{"formula": "Ge₂InSb₃Se₈", "sg": "C222", "xc": "DFT (PBEsol)", "DOS near E_F (about ±0.4 eV) [states/eV per atom]": 0.279}
{"formula": "alpha-LiFeO2-type LiInO₂", "case": "+2.4% biaxial strain in (001), no Poisson relaxation", "xc": "DFT (PBEsol)", "remark": "without LO-TO splitting", "ω_max(Γ) [1/cm]": 486}
{"formula": "Fe", "sg": "I4/mmm", "case": "under biaxial strain of -2% in the (100) plane", "xc": "DFT (PBE)", "magnetic moment per atom [μ_B/atom]": 0.00, "experiment": "Fe (bct, I4/mmm): saturation moment per atom 2.2 μB (40 K, 0.8 nm film on MgO(001), Au capped, polarised neutron reflection)"}
{"formula": "PbSn", "sg": "Pm3̄m", "xc": "r²SCAN+rVV10", "ΔE_f [eV/atom]": 0.12}
{"formula": "In₃GaH₁₂", "sg": "R3̄m", "xc": "DFT (PBEsol)", "C33 [GPa]": 64.37, "C44 [GPa]": 19.86, "Poisson's ratio (Hill)": 0.182, "longitudinal sound speed in the polycrystalline material [km s⁻¹]": 4.475, "polycrystalline shear wave velocity [km s⁻¹]": 2.790, "Θ_D (elastic) [K]": 366.7}
{"formula": "Ta2Se5", "sg": "Cmmm", "xc": "DFT (PBE)", "volume per atom [Å^3/atom]": 28.8}
{"formula": "Mo5W3", "sg": "Im-3m", "xc": "DFT (PBE)", "ΔE_f [eV/atom]": 0.00}
{"formula": "GeBi₂Te₄", "case": "atomically thin sheet", "xc": "DFT (PBE)", "remark": "doubtful", "E_vac − E_VBM [eV]": 4.63}